## saddle-point configuration for an inward P hop at the (Si,Ti)-terminated Ti5Si3(0001) surface, 2.1 P/nm², most stable subsurface site at depth ≤ 2.15 Å ↔ most stable site at depth 2.15–4.3 Å
rev-vdW-DF2 results
largest shift in a host atom's position: 0.45 Å
lattice distortion energy of the host: 1.89 eV

## the transition state for diffusion of Cl into the Si-terminated hexagonal MoSi2(10-11) surface, 1.4 Cl atoms/nm², between its most stable site on the surface and that up to 2.15 Å deep
rev-vdW-DF2 results
remark: the saddle leads to a state with a displaced host atom
largest shift in a host atom's position: 1.00 Å
lattice distortion energy of the host: 4.68 eV

## interstitial C in the subsurface of Sc-terminated ScSi(010), with c < a < b, 1.7 carbon atoms per square nanometre, lowest-energy site from 2.15 to 4.3 Å beneath the surface
rev-vdW-DF2 results
remark: run without spin, though it may be magnetic
largest shift in a host atom's position: 0.22 Å
lattice distortion energy of the host: 0.53 eV

## transition state for diffusion of O into the Al-terminated γ-TiAl(110) surface, indices of the four-atom cell, the most weakly bound atom of an adsorbed layer of 10.2 O atoms/nm² (7 per cell), with the others left on the surface, between its most stable site up to 2.15 Å deep and that 2.15 to 5 Å deep
rev-vdW-DF2 results
maximum host displacement Δr_max due to all O atoms in the cell: 1.31 Å
substrate distortion energy E_dist per cell from all oxygen atoms combined: 3.72 eV

## the transition state for diffusion of O into the W(110) surface, the most weakly bound atom of an adsorbed layer of 10.5 O atoms/nm² (6 per cell), with the others left on the surface, between its most stable site up to 2.15 Å deep and that 2.15 to 4.3 Å deep
rev-vdW-DF2 results
maximum host displacement Δr_max due to all O atoms in the cell: 0.30 Å
substrate distortion energy E_dist per cell from all oxygen atoms combined: 2.34 eV

## transition state for diffusion of Si into the ferromagnetic Ni(100) surface, 1.8 Si atoms/nm², between the most stable surface site and the most stable site 2.15–4.3 Å below the surface
rev-vdW-DF2 results
remark: the saddle leads to a state with a displaced host atom
largest shift in a host atom's position: 1.08 Å
lattice distortion energy of the host: 3.72 eV

## N* on Si/Ti-terminated TiSi(210), axes b < c < a, the most weakly bound atom of an adsorbed layer of 10.3 N atoms/nm² (10 per cell), with the others left on the surface, most stable site
rev-vdW-DF2 results
remark: the layer reconstructs the surface, and other reconstructions may be lower; metastable, as a structure with one of the layer's atoms under the surface lies lower
maximum host displacement Δr_max due to all N atoms in the cell: 2.09 Å
substrate distortion energy E_dist per cell from all nitrogen atoms combined: 8.96 eV